formula; symmetry; system; method; remark; result
Hf7C3; #166; neutral C monovacancy (VC) (site 2 of 2), 30-atom supercell, Hf-rich conditions; r2SCAN+SOC; doubtful: it includes the strain energy of another functional's geometry; E_f 0.43 eV
La4InGa2; #166; -; N12-SX; -; density of states within about 0.4 eV of the Fermi energy 0.729 states/eV per atom
HfZrW4O16; #12; -; rev-vdW-DF2; -; atomic volume 16.3 Å^3/atom
chalcopyrite GaAlAs2; -; neutral Ga antisite on the As site (GaAs), cell size N_atoms = 40; rMS-RPBEl; -; "calculated largest energy gap near the Fermi level 0.732 eV; calculated HOMO-LUMO gap 0.000 eV"
Ca3N; P63/mcm; -; r2SCAN+rVV10; -; density of states within about 0.4 eV of the Fermi energy 0.481 states/eV per atom
cobalt distannide; -; (100) slab, approximately 13 Å thick, with Sc on the outermost Sn sites; HSE06 hybrid DFT; -; calculated energy gap 0.00 eV
MnGaGe; #129; Cd-on-Mn substitution (CdMn), 1 out of 8; r2SCAN meta-GGA; -; "unit-cell edge length a 4.110 Å; unit-cell edge length c 5.920 Å; average bond length at the dopant site (12 nearest neighbors) 2.821 Å; per-atom volume change ΔV/V0 4.546 %"
Nb3W6TaMo2; Immm; -; HISS; -; calculated energy gap 0.00 eV